Task: estimate the RPBE//rev-vdW-DF2 result for CCH2CH2CCCHCHC adsorbed on Ir(111) precovered with 3.9 N per nm² (1.03 nm² cell) (remark: the same calculation in rev-vdW-DF2 missed its lab check on clean surfaces).
Answer: formation energy (against CH4(g) and H2(g)) 10.82 eV and change in adsorption energy from the clean surface (positive if weaker) 1.37 eV

Q: What does r2SCAN+rVV10//rev-vdW-DF2 give for atomic N adsorbed on Ru(0001) precovered with 2.9 tmm per nm² (1.02 nm² cell, tmm: trimethylenemethane) (remark: the same calculation in rev-vdW-DF2 missed its lab check on clean surfaces)?
A: The formation energy (against NH3(g) and H2(g)) is -0.09 eV and the change in adsorption energy from the clean surface (positive if weaker) is 0.29 eV.

Task: estimate the HISS result for an O vacancy near the interface of nitrided SiO2 on 4H-SiC(11-20) (4.6 Å into the amorphous SiO2 from interface 1, at a site bonded to 2 Si, Fermi level at the VBM of 4H-SiC, against O2 molecules) (remark: one site in one model; not checked against measurements).
Answer: formation energy (charge +2) 5.14 eV, formation energy (charge +1) 6.64 eV and formation energy (charge 0) 5.72 eV

Q: What does optB88-vdW//rev-vdW-DF2 give for OH* on N(CH₃)₂-precovered Mo(321), 3.6 N(CH₃)₂ nm⁻² (in-plane cell area 1.11 nm²) (remark: the same calculation in rev-vdW-DF2 missed its lab check on clean surfaces)?
A: The formation energy (against H2O(g) and H2(g)) is -1.55 eV and the change in adsorption energy from the clean surface (positive if weaker) is 0.31 eV.

Q: What does HISS give for an H interstitial near where HfO₂ meets the (110) face of GaAs (1.7 Å into the amorphous HfO2 from interface 2, the lower (110) face of GaAs against HfO2, bonded to 1 O at charge +1, bonded to 1 Ga + 1 Hf at charge -1, Fermi level at the VBM of GaAs, against H2 molecules) (remark: one site in one model; its depth differs with its charge; not checked against measurements)?
A: The formation energy (charge -1) is 1.37 eV.